Simulation summary

[DFT (PBEsol)] Cs2AgIrCl6 (P-3m1) (remark: without LO-TO splitting): highest Γ-point phonon frequency = 313 cm-1
[DFT (r2SCAN)] ordered Cd0.25Mg0.75S0.5Te0.5 (Pm), biaxially strained by -1.5% in the (001) plane (remark: without LO-TO splitting): highest Γ-point phonon frequency = 353 cm-1
[MACE-MPA-0 (machine-learned potential)] WRu2Ni (P4/mmm) (remark: without LO-TO splitting): highest Γ-point phonon frequency = 206 cm-1
[DFT (PBEsol)] Mg4CuAg2 (R-3m) (remark: without LO-TO splitting): highest Γ-point phonon frequency = 260 cm-1